Simulation summary

Ni<sub>2</sub>CoPd in P4/mmm, tetragonal by DFT-PBE → N(E) within ~0.2 eV of E<sub>F</sub> 1.176 states/eV per atom, ⟨v<sub>F</sub>⟩ 2.916 10⁵ m/s, degree of spin polarisation around E<sub>F</sub> -68.18 %, max. atomic spin moment m<sub>s</sub> 1.863 μB
4H-SiC, (0001) in-plane biaxial strain of -0.8% by DFT-PBE → (0001) out-of-plane strain 0.154 %
InGaAs2 in P3m1 by MACE-MPA-0 (machine-learned potential) (remark: without LO-TO splitting) → highest-frequency Γ mode without LO–TO splitting 234 cm⁻¹
Co<sub>3</sub>V<sub>2</sub>Si<sub>4</sub> in P-3m1, trigonal by revPBE → N(E) within ~0.2 eV of E<sub>F</sub> 0.347 states/eV per atom
YSc<sub>2</sub>In<sub>3</sub>N<sub>6</sub> in P3m1, trigonal by DFT-PBEsol → CBM effective mass 0.50 m_e
LiAgCl<sub>2</sub> in R-3m, rhombohedral, uniaxially strained by -1% along [0001] by r2SCAN+rVV10 → harmonic average of the effective mass of holes over crystal directions 1.037 m_e, E<sub>strain</sub> 0.249 meV atom⁻¹, uniaxial stress σ (positive in tension) -0.388 GPa
CsYV<sub>2</sub>O<sub>7</sub> in Pmc2<sub>1</sub>, orthorhombic by PBE+U → E<sub>f</sub> -2.75 eV/atom
CdZn5O6 in Cm, -3% biaxial strain in the (010) plane by CHGNet 0.3.0+D3(BJ) (machine-learned potential) → volume per atom 12.5 Å³/atom
Li<sub>2</sub>PbIn in I4/mmm, tetragonal by PET-MAD-S 1.6 (machine-learned potential) → K<sub>0</sub> 35 GPa
Cd<sub>3</sub>SeTe<sub>2</sub> in Cm, monoclinic, uniaxially strained by +1% along [001] by DFT-PBEsol → E<sub>strain</sub> 0.199 meV atom⁻¹, uniaxial stress σ (positive in tension) 0.242 GPa
Cu3Au-type MnNi<sub>3</sub> by PET-OMat-S (machine-learned potential) → speed of sound (longitudinal, polycrystalline) 5.917 km s⁻¹, aggregate shear-wave velocity V<sub>S</sub> 3.257 km s⁻¹, Θ<sub>D</sub> (elastic) 482.4 K
WPdGe in P-62m, hexagonal, with the lattice vectors of TiPdGe by DFT (r2SCAN) → N(E) within ~0.2 eV of E<sub>F</sub> 0.743 states/eV per atom